Calculated properties

formula	space group	system	theory	theoretical smallest direct gap [eV]	observed
TiSi₅C₆	P3m1	-	r2SCAN	1.734	-
NaLiGa₂Se₄	C222₁	+1.5% [010] uniaxial strain	r²SCAN+D3(BJ)-ATM	2.417	-
cubic barium titanate	-	-3.6% [111] uniaxial strain	GW (G₀W₀@PBE)	2.917	unstrained BaTiO3 (Pm-3m): band gap 3.41 eV (thermal gap from high-temperature equilibrium conductivity (above 600 C), conductivity minimum vs PO2)
Zn5Se3Te2	Imm2	+2% uniaxial strain along [001]	PBEsol	0.725	-
ordered GaP₀.₅As₀.₅	P3m1	(0001) plane strained biaxially by +1.6%	rSCAN	1.040	GaP0.5As0.5 (alloy, F-43m): smallest direct gap 2.04 eV (polycrystal, 1e+17 carriers per cm³, 300 K, electroreflectance)
AlGaHfMoO8	Cm	+1.2% biaxial strain in the (010) plane	LDA	1.857	-
t-hafnium oxide	-	(001) plane strained biaxially by -1%	HSE06@PBE	6.496	unstrained HfO2 (phase not stated): smallest direct gap 5.9 eV
Cs₂Au₂I₃Cl₃	Fmm2	-2.4% [001] uniaxial strain	PBE	0.844	-
Sn₂PtS₂Se₄	-	sheet	HSE06@PBE	1.898	-
Ga₄TeSeS₂	P3m1	-	PBEsol+D3(BJ)	0.157	-
Pd₃Nb₂S₈	Pbam	-	PBEsol	0.855	-
ordered MoSe₀.₅Te₁.₅	P3m1	-	LDA	0.900	-